Calculated properties

formula, space group, system, theory, remark, result
fluorinated m-HfO2(-111) with 18.3 F/nm², -, "ligand transfer F* + Ga(CH3)3 → CH3* + GaF(CH3)2, which hands CH3 to a top Hf atom (originally bonded to 5 F and 3 O), 1.31 nm² cell", HSE06-D3(BJ)//r2SCAN+rVV10, "r2SCAN+rVV10 missed its lab check on barriers; a lower path may exist; a more strongly bound state lies off this path; the starting site has a lower form; the surface is metastable, as it has a lower form", "Ea,overall (largest rise from any state to a later one, incl. desorption) 1.57 eV"
polar Pca2₁ HfO2 containing Mg on 3.12% of cation sites together with compensating O-site vacancies on 1.56% of O sites, -, "(001) film at +2% biaxial strain, one quasi-random Hf31MgO63 cell, uniform polarization reversal with the polar and spacer layers swapping roles", r2SCAN, the same calculation in r2SCAN+rVV10 missed its lab check; real films switch at far lower fields, "forward-switching intrinsic Ec, from the steepest gradient of the energy–polarization path 34.7 MV/cm; intrinsic coercive field for backward switching, from the steepest slope of the energy path 26.6 MV/cm"
hexagonal Ti2AlC, P63/mmc, "diffusion of interstitial helium, in the fastest direction, within the (001) plane, under 1 bar of He, as if the solution stayed dilute and no compound formed", r2SCAN+rVV10 + harmonic transition-state theory on rescaled r2SCAN geometries and vibrations, not checked against measurements, base-10 logarithm of the permeability in atoms per meter per second at 100 °C -23.4; base-10 logarithm of the permeability in atoms per meter per second at 400 °C -5.8; base-10 logarithm of the permeability in atoms per meter per second at 800 °C 2.4
wurtzite Al0.75Sc0.25N with O on 6.25% of the anion sites and compensating vacancies on 2.08% of the cation sites, -, "(0001) film at -3% biaxial strain, one quasi-random Al35Sc12N45O3 cell, uniform polarization reversal through the layered hexagonal structure", r2SCAN+rVV10, -, volume per cation site at the transition state 19.71 Å^3; lattice parameter ratio c/a of the transition-state structure 1.492; computed electronic band gap (at the transition state) 2.41 eV
gaseous Co(PF3)2, -, name: bis(trifluorophosphine)cobalt, binary-encounter-Bethe (BEB) theory on G0W0 levels//ωB97X-D3(BJ), not checked against measurements, σ_max (total electron-impact ionization) 16.9 Å²; electron energy at the ionization cross section maximum 110 eV
bare Al(111) surface, -, "adsorbed product of the step RuCp2 → Ru(C5H5)* + C5H5*, coverage 0.91 per nm²", r2SCAN on r2SCAN+rVV10 geometries, the product may have lower forms, Φ_(surface+adsorbate) 3.73 eV
4H-SiC, P63mc, "Ti on Si's site next to interstitial C, 4H polytype, charge -1, spin 1/2, on the quasi-cubic site of Si, about Cs symmetry", HSE06, -, sum of C atomic spin populations 0.69 electrons; sum of Si atomic spin populations 0.18 electrons; sum of Ti atomic spin populations 0.12 electrons
a-InZnO (In:Zn = 5:1), -, "O atom (bonded to 4 In; 3.75 Å from the defect) at an O vacancy holding two H (charge 0; as two H on metals; the missing O was bonded to 2 In and 1 Zn; nearest metals Zn at 2.0 Å, In at 2.2 Å, In at 2.5 Å, Zn at 2.7 Å and In at 3.5 Å)", r2SCAN, not checked against measurements; a learned potential made the glass; includes a lasting rearrangement of the glass; with the core hole its sign may differ, O 1s XPS binding energy shift (initial-state approximation) referenced to the mean of all O sites in the defect-free film 0.14 eV; defect-induced initial-state shift in the O 1s binding energy of the same atom 0.19 eV
cubic BAs, F-43m, "Pd_i defect, in the lowest form on its migration path", PBEsol, not checked against measurements, "P_min (q = 0), lowest principal value of the elastic dipole tensor Pij (P > 0 for expansion) 13.3 eV; intermediate eigenvalue of the elastic dipole tensor in charge state 0 (positive for lattice expansion) 17.8 eV; P1 in the 0 charge state (elastic dipole principal values ordered P1 ≥ P2 ≥ P3, positive for dilatation of the crystal) 17.8 eV"
parallel-stacked MgBr2 (top)/ZrSe2 (bottom) bilayer in the AbC AbC configuration, -, "sites lettered from the bottom, anions in capitals, strained to a common lattice", r2SCAN+rVV10, not checked against measurements, E_VBM(Γ) − E_vac (top side) -5.908 eV; fraction of the VBM probability density in layer 1 from the bottom 100 %; fraction of the VBM probability density in layer 2 from the bottom 0.00 %; E_CBM(M) − E_vac (top side) -5.035 eV; share of the CBM partial charge density in layer 1 from the bottom 100 %; share of the CBM partial charge density in layer 2 from the bottom 0.00 %
"thermal ALD of NiSi on Ni/Si-terminated NiSi(010) (axes b < a < c) from Ni(CO)4, then SiH3Cl", -, "doses: 10 Pa for 2 s then 100 Pa for 10 s, with 5 s purges", a mean-field microkinetic model on RPBE//rev-vdW-DF2 (worse than guessing on published processes), "this model missed its lab check; growth from the precursor alone may be false; the model has no sink for the precursor's carbon, so any that stays limits growth; saturation is unsure, as dense layers rebuild the surface; no growth of NiSi; that may be false, as this functional puts deposition too far uphill", net Ni deposition per ALD cycle at 100 °C 0.096 atoms/nm²; net Si deposition per ALD cycle at 100 °C 0.096 atoms/nm²; net Ni deposition per ALD cycle at 200 °C 0.12 atoms/nm²; net Si deposition per ALD cycle at 200 °C 0.24 atoms/nm²
zinc-blende ZnS, F-43m, interstitial Mn, HSE06, -, "d_min(Mn–S), q = +2 2.34 Å; d_min(Mn–S), q = +1 2.29 Å"